Calculated properties

formula; space group; method; result
CdSnF6; R-3; r²SCAN; "frequency of the highest optical mode at q = 0 neglecting LO–TO splitting 603 cm-1; phonon frequency ω of the strongest Raman-active mode with 120 < ω < 400 cm⁻¹ 193 cm-1; scattering efficiency S of the strongest band at Raman shifts from 120 to 400 cm⁻¹ 23.8 10⁻⁹ per cm and steradian; total Raman efficiency S_tot in the 120–400 cm⁻¹ window without LO lines 44.0 10⁻⁹ per cm and steradian; Raman area ratio A_peak/A_total (strongest peak within 120–400 cm⁻¹ over full spectrum) 24 %"
SrNi2Si; Pmmn; r²SCAN+rVV10, from the Fermi surface; average plasma frequency 4.04 eV